Calculated properties

Mg3ZnO4 [P21/m] was studied in rigid-ion Morse (force field), where its volume equals 9.4 Å³ per atom.